Simulation summary

crystal  symmetry  case  functional  remark  result
amorphous SiO2 bearing free OH, reconstructed and then loaded with 4.1 HCl per square nanometre  -  recoil ejection of SiCl2 from the surface, outward momentum normal to the surface imparted to the entire SiCl2 moiety, attached via 2 Si–O bonds with its Si lying 1.29 Å beneath the topmost atom, 1.45 nm² simulation cell, 0 K  DFT-r2SCAN  a learned potential made the glass; on a coarse k-mesh that may miss the band edges  calculated band gap of the slab (before the kick) 6.39 eV
BAs  F-43m  under (110)[001] shear, all other stress components relaxed  DFT-r2SCAN  -  stiffness of the softest long-wavelength acoustic wave (at 21% shear strain) 58.8 GPa
alpha-Al2O3  R-3c  Te on O's site, net spin 0 μB at charge 0 and 1 μB at charge -1  DD-r2SCAN  one charge is never the lowest (negative U); such values missed their lab check  relaxation energy (charge 0, from the geometry of charge -1) 2.76 eV
CH2CH2I adsorbed on Rh(111) precovered with 9.9 F per nm²  -  1.01 nm² cell  optB88-vdW//rev-vdW-DF2  the same calculation in rev-vdW-DF2 missed its lab check on clean surfaces  formation energy (against CH4(g), HI(g) and H2(g)) 0.34 eV
OsSi  Pm-3m  freestanding nanowire (growth direction [100], diameter 0.94 nm), wire stoichiometry Os8Si8, 16 atoms in the 1D unit cell  DFT-r2SCAN  this method missed its lab check on elements' work functions; magnetic here, unlike the bulk, perhaps spuriously  work function 4.67 eV
reaction Ni(EtCp)2(g) + SiH3Cl(g) → NiSi(s) + 2 cyclo[C(CHCH3)CHCHCHCH](g) + 2 H2(g) + HCl(g)  -  -  ωB97M-V with measured sublimation enthalpies and rev-vdW-DF2's formation energy of the solid  this method missed its lab check  reaction enthalpy at 298 K 1.15 eV
fourth transition state in the aqueous cleavage of the Si-Si bond of Si(NH2)3-SiH3 (a cluster model of silicon-rich nitride) by HF2⁻  -  3 further explicit waters, etchant at 1 mol/L, associative path; at this point: H transfer  B3LYP-D4/C-PCM  -  Si-Si distance (bond to the leaving group) 4.638 Å; magnitude of the imaginary frequency 1352 cm-1
intermediate in the aqueous cleavage of the Si-Si bond of SiF-Si at a corner of a ten-atom cage cut from silicon and capped with H, as on a (111) face (a cluster model of silicon) by HF with H3O⁺  -  3 further explicit waters, etchant at 1 mol/L, its parts already together, associative path; at this point: adduct  ωB97M-V/SMD//B3LYP-D4  -  Si-Si Wiberg bond order (bond to the leaving group) 0.82; intrinsic atomic orbital charge on the central Si 0.74 e; intrinsic atomic orbital charge on the leaving Si 0.09 e
reaction Al(EtCp)(CH3)* → Al(EtCp)* + CH3* on Al/Ru-terminated RuAl(110)  -  -  rev-vdW-DF2  -  Al-C distance in the transition state (breaking bond) 2.53 Å; magnitude of the transition state's imaginary frequency (rigid slab) 158 cm-1; net Bader charge on the adsorbate in the transition state 0.12 e; zero-point correction to the forward barrier -0.02 eV
hydroxylated wurtzite ZnO(0001) (5.6 bridging OH/nm²)  -  N atom (in C6H15InN; bonded to 3 C; accepting an H bond from O) of the adsorbed product of the step O-H* + InMe2(dmp) → O-InMe(dmp)* + CH4 (dmp = 3-dimethylaminopropyl), areal coverage of 0.92 per square nanometer  r2SCAN on r2SCAN+rVV10 geometries  the slab has an unscreened polarization field; the product may have lower forms  Bader charge of N (ground state) -1.14 e; Bader charge of N (with the core hole, counting its charge) -1.15 e; adsorbate's gain of Bader electrons with the core hole (which overstates the charge transfer) 0.13
amorphous In-Ga-Zn oxide (In:Ga:Zn = 2:1:1)  -  Ga atom (bonded to 4 O; 3.84 Å from the defect) at an O vacancy (charge +2; the missing O was bonded to 1 In, 2 Ga and 1 Zn; nearest metals In at 1.9 Å, Ga at 2.2 Å, Zn at 2.2 Å, Ga at 2.3 Å and Zn at 2.9 Å)  HSE06 on r2SCAN geometries  such values missed their lab check; a learned potential made the glass  quadrupole coupling C_Q of ⁷¹Ga 23.4 MHz
OH-terminated m-HfO2(001) (7.6 bridging OH nm⁻²)  -  Hf atom (in Cl2HHfO; bonded to O and 2 Cl, and to 3 O of the surface) of the adsorbed product of the step O-HfCl3* + H2O → O-HfCl2(OH)* + HCl (earlier: HfCl4 binds at O-H and loses Cl as HCl), areal coverage of 0.95 per square nanometer  HSE06 ΔSCF on r2SCAN+rVV10 geometries  not checked against measurements; the product may have lower forms; less sure for a transition metal in a compound  core-level Hf 4f7/2 binding-energy shift (relative to Hf bonded to 4 Cl in gaseous HfCl4) -2.36 eV
product complex of the gas-phase protolysis Ru(C2H5)Cp(CO)2 + HBr → Ru(C2H5)Br(CO)2 + CpH  -  multiplicity = 1  ωB97X-D3(BJ)  -  entropy at 298 K and 1 bar relative to the separated reactants -151.3 J/(mol K); total Hirshfeld charge on the first reactant's atoms 0.29 e
hydroxyl-terminated beta-Ga2O3 (010) surface carrying 5.8 OH/nm² at terminal sites and 5.8 OH/nm² at bridging sites  -  F atom (in F6Mo; bonded to Mo; one of 4 alike) of reacted MoF6 (split into F5MoO (with O from the slab, on Ga) and F (on Ga)), areal coverage of 0.73 per square nanometer  r2SCAN+rVV10  other products may be lower  bond length F-Mo 1.86 Å; height above the adsorbate-free surface's top heavy atom 2.8 Å
amorphous In-Zn mixed oxide with a molar In-to-Zn ratio of 2:1  -  In atom (bonded to 6 O at 2.10 to 2.31 Å), sample 5, generated by quenching, no defect introduced  DFT-r2SCAN  such values missed their lab check, which had only other elements; a learned potential made the glass  quadrupole coupling C_Q of ¹¹⁵In 143 MHz; field-gradient asymmetry η 0.39
thermal ALD of TiSi on Si-terminated TiSi(210) (setting with b < c < a) by sequential exposure to Ti(C6H6)2, Si2Cl6 and finally H2  -  doses: 10 Pa for 2 s then 100 Pa for 10 s then 100 Pa for 10 s, with 5 s purges  a mean-field microkinetic model on r2SCAN+rVV10//rev-vdW-DF2 (worse than guessing on published processes)  this model missed its lab check; the model has no sink for the precursor's carbon, so any that stays limits growth; some by-products' volatility is assumed; no growth of TiSi, with solid SiC favoured; that may be false, as this functional puts deposition too far uphill; not yet steady  net Si growth per cycle (200 °C) 0.037 atoms/nm²; net Ti growth per cycle (200 °C) 0.00 atoms/nm²; net Si growth per cycle (300 °C) 0.00 atoms/nm²; net Ti growth per cycle (300 °C) 0.00 atoms/nm²